With GGA-PBE, we obtain for a vanadium dopant on a Ti site in lithium strontium titanium hydride (LiSrTiH6) (F-43m) (1 of 4 replaced) (remark: doubtful: it includes the strain energy of another functional's geometry) a substitution energy of 0.2 eV.
With SevenNet-0+D3(BJ) (machine-learned potential), we obtain for Hf2ZrS2Se4 (Cm) a softest optical mode frequency at q = 0 (negative if unstable) of 54.35 cm^-1.
With GGA-PBEsol, we obtain for a (001)-oriented surface of galena (PbS) (17.7 Å thick film) a calculated energy band gap of 0.9 eV. When bulk PbS (NaCl type, Fm-3m) is measured, the band gap is 0.42 eV.
With GGA-PBE, we obtain for a (111)-oriented surface of VAg3 intermetallic (Pm-3m) (9.5 Å thick film) a mean NN distance of 2.859 Å, a film thickness measured between the outermost atomic centers of 7.175 Å and a minimum interatomic distance of 2.849 Å.